- TaVO5 [Cmmm], at 3 GPa: r2SCAN meta-GGA density of states within about 0.4 eV of the Fermi energy 0.101 states/eV per atom
- Ti4NiP [P4/mcc], +1.5% biaxial strain in the (100) plane, other dimensions held: DFT (PBEsol) density of states within about 0.4 eV of the Fermi energy 1.069 states/eV per atom, strain energy 6.531 meV/atom
- HfZr2VO8 [I-42m]: optB88-vdW (remark: doubtful) density of states within about 0.4 eV of the Fermi energy 0.201 states/eV per atom, spin polarisation in the vicinity of the Fermi level 97.33 %
- WMoO4 [P-421m]: r2SCAN+rVV10 density of states within about 0.4 eV of the Fermi energy 0.256 states/eV per atom
- Zr2Ni8AgGa [R3m], (0001) plane strained biaxially by -3%: DFT (PBEsol) density of states within about 0.4 eV of the Fermi energy 0.749 states/eV per atom
- HfNb3S8 [P2/m]: DFT (PBE) density of states within about 0.4 eV of the Fermi energy 0.448 states/eV per atom
- hexagonal copper monoselenide, 2.5 GPa: RPBE density of states within about 0.4 eV of the Fermi energy 0.319 states/eV per atom
- CdSn2Se2Te [C2]: rev-vdW-DF2 density of states within about 0.4 eV of the Fermi energy 0.120 states/eV per atom
- MoFeNi2 [Pmmm], (001) plane strained biaxially by +3%, remaining dimensions unchanged: DFT (PBEsol) density of states within about 0.4 eV of the Fermi energy 1.020 states/eV per atom, max. atomic spin moment m_s 2.381 Bohr magnetons, average in-plane stress (tensile positive) 14.52 GPa
- SrYCoO4 [Cmcm], Amm2 order with 78% unlike pairs: DFT (PBEsol) density of states within about 0.4 eV of the Fermi energy 0.373 states/eV per atom, total-energy difference E − E(ordered I4mm) 43.57 meV/atom
- WNbIr2O8 [Pmmm]: TPSS density of states within about 0.4 eV of the Fermi energy 0.304 states/eV per atom
- BaPb3Al2Bi2O12 [I4mm]: r2SCAN+rVV10 (remark: doubtful) density of states within about 0.4 eV of the Fermi energy 0.053 states/eV per atom
- Gd2CoGa4Al4 [P4/mmm]: DFT (PBE) density of states within about 0.4 eV of the Fermi energy 0.420 states/eV per atom, spin polarisation in the vicinity of the Fermi level -19.06 %, max. atomic spin moment m_s 6.778 Bohr magnetons
- HfTi7Si8 [Pm]: DFT (PBE) density of states within about 0.4 eV of the Fermi energy 0.404 states/eV per atom
- ZrMoSe2Te2 [Pm]: DFT-LDA density of states within about 0.4 eV of the Fermi energy 0.631 states/eV per atom
- PdCo2NiSi8 [C2/m]: DFT-LDA density of states within about 0.4 eV of the Fermi energy 0.209 states/eV per atom